alpha′-Ag3In in Pm-3m by r2SCAN → DOS near EF (about ±0.2 eV) 0.285 states/eV per atom, mean Fermi speed 13.07 10⁵ m/s
elpasolite CoCs₂F₆K by LDA (VWN) → DOS near EF (about ±0.2 eV) 0.828 states/eV per atom, spin polarisation in the vicinity of the Fermi level -100 %, maximum site-projected spin moment 3.067 μ_B